dissociative electron ionisation of isolated ZrCl4(PH3) (products: ZrCl4, PH3⁺, 2 e⁻) by ωB97M-V//ωB97X-D3(BJ) (remark: not checked against measurements) → thermochemical threshold energy at 0 K 10.22 eV
a-SiO2 functionalized with OH at 4.1 groups/nm², Cl atom (in Cl2Si; bonded to Si; one of 2 alike) of the adsorbed product of the step O-H* + O-SiCl3* → (O)2SiCl2* + HCl (earlier: SiCl4 binds at O-H and loses Cl as HCl), coverage 0.69 per nm² by r2SCAN ΔSCF on r2SCAN+rVV10 geometries (remark: not checked against measurements; one small patch, and a learned potential made the glass; the surface is metastable, as it has a lower form; the product may have lower forms) → core-level Cl 2p3/2 binding-energy shift (relative to Cl bonded to Si in gaseous SiCl4) -0.56 eV, initial-state part of the Cl 2p3/2 shift (relative to Cl bonded to Si in gaseous SiCl4) -0.07 eV, final-state (screening) part of the Cl 2p3/2 shift (relative to Cl bonded to Si in gaseous SiCl4) -0.49 eV
gas-phase reaction GeCpCl3 → GeCpCl2 + Cl by CCSD(T)//PBE0-D3(BJ) → bond dissociation enthalpy at 298 K 385.6 kJ/mol
reaction Ta(N(CH3)2)3(NH2)* → Ta(N(CH3)2)3* + NH2* on N-terminated ε-TaN(10-11) by r2SCAN+rVV10//rev-vdW-DF2 (remark: this method puts whole depositions too far uphill) → reaction energy (each species adsorbed separately) -0.50 eV